First-principles data

With PET-OMat-S (machine-learned potential), we obtain for a neutral Mo vacancy (site 2 of 3) in Mo7Ag (P4/mmm) (32-atom cell, Mo-rich) a formation enthalpy of 2.7 eV.

With HSE06 hybrid DFT, we obtain for a neutral In-on-Y antisite in YCuIn5 (P4/mmm) (28-atom cell, from the pure elements) (remark: doubtful: it includes the strain energy of another functional's geometry) a formation enthalpy of 2.6 eV.

With SOGGA11, we obtain for a neutral Se vacancy (site 5 of 6) in Pt5S3Se6Te (P3m1) (45-atom cell, from the pure elements) (remark: doubtful: it includes the strain energy of another functional's geometry) a formation enthalpy of 1.2 eV.

Calculations on a neutral Zn monovacancy in a sheet of zinc bromide (zinc-rich, 36 atoms/cell) with DFT-LDA (remark: doubtful: it includes the strain energy of another functional's geometry) yield a formation enthalpy of 4.5 eV.

With DFT (PBEsol), we obtain for a neutral Co monovacancy in InCoTiS3 (P2_1/m) (relative to the pure elements, supercell of 36 atoms) a formation enthalpy of 0.8 eV.

With rVV10, we obtain for neutral H in an interstitial position in Pd2S3 (Pmmn) (palladium-rich, 30 atoms/cell) a formation enthalpy of 0.8 eV.

Calculations on a neutral Al-on-Sb antisite (site 3 of 5) in Ga5AlPSb5 (P1) (24-atom cell, from the pure elements) with rVV10 (remark: doubtful: it includes the strain energy of another functional's geometry) yield a formation enthalpy of 1.2 eV.

With r²SCAN+rVV10, we obtain for a neutral Hg monovacancy in ordered Hg0.5Zn0.5Te (Pna2_1) (relative to the pure elements, supercell of 32 atoms) (remark: doubtful: it includes the strain energy of another functional's geometry) a formation enthalpy of 1.9 eV.

With DFT (PBEsol), we obtain for a neutral Ga vacancy (site 2 of 4) in Ga7Al3 (P-1) (30-atom cell, Ga-rich) a formation enthalpy of 0.3 eV.

Calculations on a neutral N monovacancy (next to 1 Cr, 4 Nb and 1 Ti) in Cr2Ti2NbN5 (I4mm) (relative to the pure elements, supercell of 50 atoms) with DFT (PBEsol) (remark: not the ground state) yield a formation enthalpy of 1.6 eV.

Calculations on a neutral H monovacancy (site 4 of 4) in aluminum hydride (Cmcm) (aluminum-rich, 72 atoms/cell) with DFT (PBEsol) yield a formation enthalpy of 1.3 eV.

With SevenNet-l3i5 (machine-learned potential), we obtain for neutral antisite Na on the Li sublattice in Rb2NaLiTe2 (P-4m2) (relative to the pure elements, supercell of 24 atoms) a formation enthalpy of 0.1 eV.